DFT results

According to PBEsol, ZrTaCo3Ni in R3m (remark: doubtful) has a magnetic moment per atom of 0.05 μ_B/atom.
According to SevenNet-l3i5 (machine-learned potential), Ni3PtPd3Al in C2/c has an enthalpy of mixing ΔH_mix from the I4/mmm end members Pt4Pd3Al and Ni4Pd3Al of 8.112 meV/atom.
According to PET-OMAD-S (machine-learned potential), neutral Zr_Os in ZrOsAs in P31m (27-atom cell, from the pure elements) has a ΔEf of -0.03 eV.
At the HSE06 level, lanthanum yttrium sulfide (LaYS3) in P2_1/m shows an a-axis length of 7.900 angstrom, a b-axis lattice constant of 4.006 angstrom, a unit cell dimension c of 7.939 angstrom, a volumetric mass density of 4.298 g/cc, an average nearest-neighbour interatomic distance of 2.723 angstrom and an angle β between the conventional lattice vectors a and c of 94.83 degrees.
According to HSE06, Ge substituting for As (site 1 of 2) in Ba8AgAs5 in I-4 (5% Ge) (remark: doubtful: differences from other cells or methods may come from unequal k-meshes, smearings or other settings) has a maximum local spin moment of 0.267 μ_B.
At the HSE06 level, the (110) surface plane of Ti3GaC in C2/m (5.9 Å film) shows a work function of 3.11 eV.
According to optB88-vdW, the (110) surface of TiPtCuAl in F-43m (4.3 Å film) has a work function of 4.61 eV.
At the optB86b-vdW level, Cu4SnGeTe6 in Cm (remark: doubtful: it includes the strain energy of another functional's geometry) shows an enthalpy of mixing ΔH_mix from the Cm end members Cu2SnTe3 and Cu2GeTe3 of 2.038 meV/atom.